First-principles data

Formula, Case, Theory, Remark, Result
0.5 ML O(3-fold hollow)/Mo(110)-(2×1), "N atom (in C12H30HfN3; bonded to 2 C and Hf; one of 3 alike) of reacted Hf(NEt2)4 (split into C12H30HfN3 (on O) and C4H10N (on Mo)), coverage = 0.55/nm2", PBEsol ΔSCF on r2SCAN+rVV10 geometries, "its lab check passed, but had no case like this; other products may be lower", "binding energy of the N 1s photoemission line (zero at the Fermi level, calibrated using one measured line) 397.63 eV"
clean (100)-oriented TiN surface, "surface N atom (bonded to 5 Ti, and to Zr of the adsorbate; 0.1 Å above the adsorbate-free surface's top heavy atom) beside the adsorbed product of the step ZrCl4 → ZrCl3* + Cl*, coverage = 0.86/nm2", r2SCAN ΔSCF on r2SCAN+rVV10 geometries, "its lab check passed, but had no case like this; the product may have lower forms", "binding energy of the N 1s photoemission line (zero at the Fermi level, calibrated using one measured line) 397.63 eV; EB(N 1s) − EB(substrate N 1s) 0.41 eV; N 1s core-level shift excluding final-state screening, relative to the same line of the substrate 0.40 eV; ΔBE_final(N 1s) vs. substrate peak 0.01 eV"
bare (0001) face of beta-Si3N4, "surface N atom (bonded to 2 Si, and to Si of the adsorbate; 0.1 Å below the adsorbate-free surface's top heavy atom) beside reacted SiH(NMe2)3 (split into C6H18N3Si (on N and Si) and H (on N)), coverage = 0.67/nm2", r2SCAN ΔSCF on r2SCAN+rVV10 geometries, "its lab check passed, but had no case like this; the surface is metastable, as it has a lower form; other products may be lower", "binding energy Eb of the nitrogen 1s level with respect to the vacuum level of the surface without adsorbates (calibrated to one measured line) 403.18 eV; EB(N 1s) − EB(substrate N 1s) 0.54 eV; N 1s core-level shift excluding final-state screening, relative to the same line of the substrate 0.65 eV; ΔBE_final(N 1s) vs. substrate peak -0.11 eV"
bare Ir(111), "N atom (in C8H20N2Si; bonded to 2 C and Si, and to Ir of the surface) of reacted SiH2(NEt2)2 (split into C8H20N2Si (on Ir) and 2 × H (on Ir)), coverage 0.63 per nm²", RPBE ΔSCF on r2SCAN+rVV10 geometries, "its lab check passed, but had no case like this; other products may be lower", "binding energy of the N 1s photoemission line (zero at the Fermi level, calibrated using one measured line) 398.83 eV"
α-cristobalite SiO2 (101) with silanol number αOH = 4.9 nm⁻² (single silanols), "N atom (in a molecule with no bond to the surface; bonded to 2 H and C; accepting an H bond from O) of intact adsorbed ethylenediamine, coverage = 0.61/nm2", PBEsol ΔSCF on r2SCAN+rVV10 geometries, "its lab check passed, but had no case like this", binding energy Eb of the nitrogen 1s level with respect to the vacuum level of the surface without adsorbates (calibrated to one measured line) 405.88 eV
clean Cu(100), "N atom (in FN; bonded to F, and to 4 Cu of the surface) of reacted NF3 (split into FN (on Cu) and 2 × F (on Cu)), coverage = 0.99/nm2", r2SCAN ΔSCF on r2SCAN+rVV10 geometries, "its lab check passed, but had no case like this; other products may be lower", "binding energy of the N 1s photoemission line (zero at the Fermi level, calibrated using one measured line) 398.27 eV"
OH-terminated m-HfO2(001) (7.6 bridging OH nm⁻²), "N atom (bonded to N) of intact adsorbed N2O, coverage = 0.95/nm2", HSE06 ΔSCF on r2SCAN+rVV10 geometries, "its lab check passed, but had no case like this; less sure, as electrons probably drifted into a level that the hole pulls down", binding energy Eb of the nitrogen 1s level with respect to the vacuum level of the surface without adsorbates (calibrated to one measured line) 407.75 eV
"bare θ-TaN(0001), ending in Ta", "N atom (in C4H12NSi; bonded to 2 C and Si, and to Ta of the surface) of reacted SiMe3(NMe2) (split into C4H12NSi (on Ta), CH2 (on Ta) and H (on Ta)), coverage = 1.12/nm2", PBEsol ΔSCF on r2SCAN+rVV10 geometries, "its lab check passed, but had no case like this; the surface is metastable, as it has a lower form; other products may be lower", "binding energy of the N 1s photoemission line (zero at the Fermi level, calibrated using one measured line) 399.19 eV; EB(N 1s) − EB(substrate N 1s) 0.97 eV"
HfO2/SiO2 on Si0.75Ge0.25(001) strained to Si, added N atom (bonded to 3 Si at 1.81 to 1.84 Å; 2.6 Å into the Si0.75Ge0.25 from the Si0.75Ge0.25/SiO2 interface at the channel's upper face) at N on Si's site with added H (charge 0; 3.2 Å into the Si0.75Ge0.25 from the Si0.75Ge0.25/SiO2 interface at the channel's upper face) in a stack, r2SCAN ΔSCF on HSE06 geometries, atoms' shifts narrowly missed their lab check; one small model of the interface; the alloy is an ordered stand-in, "nitrogen 1s core-electron binding energy (ref. Si0.75Ge0.25 VBM, single-line experimental calibration) 397.64 eV"
amorphous InGaZnO4 bearing 6.9 OH groups per square nanometer, "N atom (in C4H12HfN2; bonded to 2 C and Hf) of the adsorbed product of the step O-H* + O-Hf(NMe2)3* → (O)2Hf(NMe2)2* + HNMe2 (earlier: Hf(NMe2)4 binds at O-H and loses NMe2 as HNMe2), coverage = 0.86/nm2", HSE06 ΔSCF on r2SCAN+rVV10 geometries, "its lab check passed, but had no case like this; one small patch, and a learned potential made the glass; the surface is metastable, as it has a lower form; the product may have lower forms", binding energy Eb of the nitrogen 1s level with respect to the vacuum level of the surface without adsorbates (calibrated to one measured line) 402.34 eV
clean (100)-oriented MgO surface, "N atom (bonded to 2 C and Zr, and to Mg of the surface; N-C 1.46 Å, N-Zr 2.17 Å, N-surface Mg 2.29 Å; one of 2 alike) of intact adsorbed Zr(NMe2)4, coverage = 0.71/nm2", r2SCAN ΔSCF on r2SCAN+rVV10 geometries, "its lab check passed, but had no case like this", binding energy Eb of the nitrogen 1s level with respect to the vacuum level of the surface without adsorbates (calibrated to one measured line) 402.33 eV
"clean, dimerized Si0.5Ge0.5(100) with p(2x2) dimer buckling", "N atom (bonded to 2 C and Hf; one of 2 alike) of intact adsorbed HfCp(NMe2)3, coverage = 0.82/nm2", PBEsol ΔSCF on r2SCAN+rVV10 geometries, "its lab check passed, but had no case like this; one random arrangement of the alloy; partly dissociated, with a bond stretched by over 18%; at best metastable, as a reacted form is lower", binding energy Eb of the nitrogen 1s level with respect to the vacuum level of the surface without adsorbates (calibrated to one measured line) 402.73 eV